First-principles data

Task: estimate the HSE result for a neutral H interstitial in V3C2 (R-3c) (40-atom cell).
Answer: DOS within ~0.4 eV of EF 0.416 states/eV per atom

Q: What does r²SCAN give for Pd2FeSeS (Ima2)?
A: The DOS within ~0.4 eV of EF is 0.521 states/eV per atom.

Q: What does r²SCAN give for Ba3ZrRu2O9 (P63/mmc)?
A: The DOS within ~0.4 eV of EF is 0.457 states/eV per atom.

Task: estimate the GGA-PBEsol result for Bi_Sb (4-fold site) in PdCuLaSb2 (Cmme) (substituted fraction x = 1/12).
Answer: DOS within ~0.4 eV of EF 0.404 states/eV per atom

Task: estimate the r2SCAN+SOC result for Ge_Ga in Ga2RuHf6 (P-62m) (substituted fraction x = 1/6).
Answer: DOS within ~0.4 eV of EF 0.858 states/eV per atom

Task: estimate the r²SCAN result for Mo_Ta in RhTa (P4/nmm) (substituted fraction x = 1/16).
Answer: DOS within ~0.4 eV of EF 0.806 states/eV per atom

Q: What does vdW-DF3-opt1 give for Ni_Al in AlTi3C (R-3m) (substituted fraction x = 1/7)?
A: The DOS within ~0.4 eV of EF is 0.686 states/eV per atom.

Task: estimate the GGA-PBEsol result for Mn_W in RuW2Ta3 (P4/mmm) (substituted fraction x = 1/8).
Answer: DOS within ~0.4 eV of EF 0.542 states/eV per atom

Q: What does DFT-LDA give for Cu_Ni (next to 1 Pd and 6 Te) in Ni2PdCoTe6 (R3) (substituted fraction x = 1/6)?
A: The DOS within ~0.4 eV of EF is 0.608 states/eV per atom.

Q: What does rSCAN give for Sn_Ga (next to 8 Ga and 4 Mg) in AlGa6Mg (P4/mmm) (Sn doping level: 16.7%)?
A: The DOS within ~0.4 eV of EF is 0.372 states/eV per atom.

Task: estimate the GGA-PBEsol result for Ta_Mo[0] (8-fold site) in Mo4WTa3 (P4/mmm) (32-atom supercell).
Answer: DOS within ~0.4 eV of EF 0.588 states/eV per atom

Task: estimate the HSE result for mitrofanovite Pt3Te4.
Answer: DOS within ~0.4 eV of EF 0.279 states/eV per atom

Task: estimate the vdW-DF3-opt2 result for Zr_Cu in CuPt7 (Fm-3m) (substituted fraction x = 1/4) (remark: doubtful).
Answer: DOS within ~0.4 eV of EF 1.091 states/eV per atom

Task: estimate the GGA-PBEsol result for Zn substituting for Al in Co4PtNiAl2 (C2/m) (1 in 8).
Answer: DOS within ~0.4 eV of EF 1.105 states/eV per atom, spin polarization near the Fermi level -54.10 %, total spin moment ms of the cell 23.12 μB and maximum spin magnetic moment on a single atom 1.416 μB

Task: estimate the HISS result for a neutral Sn vacancy (3-fold site) in Sn4Bi2P (R-3m) (28-atom cell).
Answer: DOS within ~0.4 eV of EF 0.404 states/eV per atom

Task: estimate the mTASK result for Ni_Ag (next to 9 Ag and 3 Cu) in Al5Cu5Ag2 (P3m1) (substituted fraction x = 1/8).
Answer: DOS within ~0.4 eV of EF 0.287 states/eV per atom